DFT results

With r²SCAN, we obtain for V2CrB6 [P6/mmm] a magnetization M of 0.17 Bohr magnetons per atom.
With r2SCAN+U, we obtain for Ba2BiMnO6 [Fm-3m] a magnetization M of 0.00 Bohr magnetons per atom.
With r²SCAN, we obtain for CoTi3Te6 [R-3] a magnetization M of 0.09 Bohr magnetons per atom.
Calculations on EuB5O7F3 [Cmc21] with r²SCAN yield a magnetization M of 0.44 Bohr magnetons per atom.